| formula | system | method | remark | energy of the heaped or upright form relative to the flat-lying form [eV] |
|---|---|---|---|---|
| 2-atom gold cluster supported on β-Si3N4(10-10) bearing 4.5 NH2 and 4.5 NH per square nanometre | without surface reaction | r2SCAN+rVV10 | this method missed its lab check; may include a change of the surface itself | 0.80 |